Calculated properties

With PBE0-D4//rev-vdW-DF2, we obtain for solid Zr(C11H23N2)(C5Me5)Cl2 (C11H23N2 has SMILES CCN=C([N-]C(C)(C)C)C(C)(C)C) (molecular crystal, space group P21/c, 8 formula units per primitive cell, an ordered model of a disordered crystal) (remark: the same calculation in rev-vdW-DF2 missed its lab check on differences between like compounds) a static energy of sublimation ΔE_sub, phonons and molecular vibrations excluded of 121.3 kJ/mol, a sublimation enthalpy at 298 K from the static energy with a −2RT correction of 116.4 kJ/mol and a static sublimation energy (D4 dispersion term only) of 132.4 kJ/mol.
With r²SCAN-D4//rev-vdW-DF2, we obtain for solid Ga(C9H15N2)2(Me) (C9H15N2 has SMILES CC(C)(C)NCc1ccc[n-]1) (molecular crystal, space group P21/c, Z = 8 in the primitive cell, hypothetical structure based on the Al analogue) (remark: the same calculation in rev-vdW-DF2 missed its lab check on differences between like compounds) a static energy of sublimation ΔE_sub, phonons and molecular vibrations excluded of 126.9 kJ/mol, a sublimation enthalpy at 298 K from the static energy with a −2RT correction of 122.0 kJ/mol and a static sublimation energy (D4 dispersion term only) of 82.2 kJ/mol.
Calculations on solid V(S2CNEt2)2O (molecular solid, P21/c, 4 f.u. per primitive cell) with PBE0-D4//rev-vdW-DF2 (remark: the same calculation in rev-vdW-DF2 missed its lab check on differences between like compounds) yield a static energy of sublimation ΔE_sub, phonons and molecular vibrations excluded of 160.5 kJ/mol, a sublimation enthalpy at 298 K from the static energy with a −2RT correction of 155.6 kJ/mol and a static sublimation energy (D4 dispersion term only) of 145.3 kJ/mol.
With r²SCAN-D4//rev-vdW-DF2, we obtain for solid Gd(C9H19N2)(C5Me5)2 (C9H19N2 has SMILES CCC(=NC(C)C)[N-]C(C)C) (molecular crystal, space group P21/c, 4 formula units per primitive cell, hypothetical packing copied from the Y analogue) (remark: the same calculation in rev-vdW-DF2 missed its lab check on differences between like compounds) a static energy of sublimation ΔE_sub, phonons and molecular vibrations excluded of 131.0 kJ/mol, a sublimation enthalpy at 298 K from the static energy with a −2RT correction of 126.0 kJ/mol and a static sublimation energy (D4 dispersion term only) of 93.0 kJ/mol.
With r²SCAN+rVV10//rev-vdW-DF2, we obtain for the sublimation 1/3 Ag3(C10H10F7N2)3(s) → AgC10F7H10N2(g) (C10H10F7N2 has SMILES CC(C)(C)c1cc(C(F)(F)C(F)(F)C(F)(F)F)n[n-]1) (molecular crystal, space group P21/c, 4 formula units per primitive cell, an ordered model of a disordered crystal) (remark: the same calculation in rev-vdW-DF2 missed its lab check on differences between like compounds) a static energy of sublimation ΔE_sub, phonons and molecular vibrations excluded of 303.2 kJ/mol and a sublimation enthalpy at 298 K from the static energy with a −2RT correction of 298.2 kJ/mol.
Calculations on the sublimation 1/2 Cr2(C11H19N2)4(s) → CrC22H38N4(g) (C11H19N2 has SMILES CC(C)(C)c1cc(C(C)(C)C)[n-]n1) (molecular solid, P2/c, 4 f.u. per primitive cell) with rev-vdW-DF2 (remark: this method missed its lab check on differences between like compounds; the crystal's bond lengths may be wrong, to judge by measurements; this functional's sublimation energies depend on the pseudopotentials) yield a static energy of sublimation ΔE_sub, phonons and molecular vibrations excluded of 230.2 kJ/mol and a sublimation enthalpy at 298 K from the static energy with a −2RT correction of 225.2 kJ/mol.
Calculations on solid Fe(C5H4F)2 (C5H4F has SMILES Fc1cc[cH-]c1) (molecular solid, P21/c, 4 f.u. per primitive cell) with rev-vdW-DF2 (remark: this method missed its lab check on differences between like compounds; this functional's sublimation energies depend on the pseudopotentials) yield a static energy of sublimation ΔE_sub, phonons and molecular vibrations excluded of 89.9 kJ/mol, a solid-to-gas enthalpy change at 298 K of 84.0 kJ/mol, an intermolecular cohesive energy (molecules fixed in their crystal conformation) of 93.6 kJ/mol and a ΔE_intra (crystal conformation → relaxed gas-phase conformation) of -3.7 kJ/mol.
Calculations on solid Fe(C5Me5)(C4H4N) (C4H4N has SMILES c1cc[n-]c1) (molecular crystal, space group P21/c, 4 formula units per primitive cell, an ordered model of a disordered crystal) with PBE0-D4//rev-vdW-DF2 (remark: the same calculation in rev-vdW-DF2 missed its lab check on differences between like compounds) yield a static energy of sublimation ΔE_sub, phonons and molecular vibrations excluded of 88.1 kJ/mol, a solid-to-gas enthalpy change at 298 K of 82.5 kJ/mol and a static sublimation energy (D4 dispersion term only) of 95.2 kJ/mol.